Calculated properties

hexagonal La3NiIr2Sn3 (P-62m); r2SCAN; nearest neighbours (Ni–Sn): 2.76 Å; nearest neighbours (Ir–Sn): 2.92 Å; nearest neighbours (La–Ir): 3.07 Å
tetragonal Mo8Mn (I4/mmm); r2SCAN; nearest neighbours (Mo–Mo): 2.70 Å; nearest neighbours (Mo–Mn): 2.73 Å
monoclinic NiPdSn (P21/m); r2SCAN; nearest neighbours (Ni–Sn): 2.55 Å; nearest neighbours (Pd–Sn): 2.70 Å
NaErW2O8 (I-4); r2SCAN; nearest neighbours (W–O): 1.79 Å; nearest neighbours (Er–O): 2.35 Å; nearest neighbours (Na–O): 2.44 Å
Cr2(PO4)Br (P21/c); r2SCAN+U; nearest neighbours (P–O): 1.49 Å; nearest neighbours (Cr–O): 1.97 Å; nearest neighbours (Cr–Br): 2.58 Å
monoclinic NdBiO4 (P2/c); r2SCAN; nearest neighbours (Bi–O): 2.03 Å; nearest neighbours (Nd–O): 2.39 Å
CaLa2MgCo (P4/mmm); r2SCAN; nearest neighbours (La–Co): 2.60 Å; nearest neighbours (Ca–Co): 2.90 Å; nearest neighbours (Ca–Mg): 3.67 Å
tetragonal Nb5RuPt4 (P4/mmm); r2SCAN; nearest neighbours (Nb–Ru): 2.75 Å; nearest neighbours (Nb–Nb): 2.82 Å; nearest neighbours (Pt–Pt): 2.82 Å
triclinic C10H19Cl2N5O2 (P-1); r2SCAN+rVV10; nearest neighbours (H–N): 1.02 Å; nearest neighbours (C–H): 1.08 Å; nearest neighbours (C–O): 1.23 Å; nearest neighbours (C–C): 1.37 Å; nearest neighbours (H–Cl): 2.08 Å
tetragonal Cu4Zn8In (I4/mmm); r2SCAN; nearest neighbours (Cu–Zn): 2.49 Å; nearest neighbours (Zn–In): 2.96 Å
monoclinic Ca2Cr2N3 (C2/m); r2SCAN; nearest neighbours (Cr–N): 1.85 Å; nearest neighbours (Ca–N): 2.39 Å
Ca3AgP (Pnma); r2SCAN+rVV10; nearest neighbours (Ca–P): 2.89 Å; nearest neighbours (Ca–Ag): 3.02 Å
cubic Ni8RhTe8 (Fm-3m); r2SCAN; nearest neighbours (Ni–Te): 2.47 Å; nearest neighbours (Rh–Te): 2.68 Å
rhombohedral V12Cr (R-3m); r2SCAN; nearest neighbours (V–V): 2.27 Å; nearest neighbours (V–Cr): 2.39 Å
orthorhombic WMoCr (Amm2); r2SCAN; nearest neighbours (Mo–Cr): 2.59 Å; nearest neighbours (W–Cr): 2.59 Å; nearest neighbours (W–Mo): 2.66 Å
tetragonal Mg2Zr2Ag (I4/mmm); r2SCAN; nearest neighbours (Mg–Ag): 2.86 Å; nearest neighbours (Zr–Zr): 3.14 Å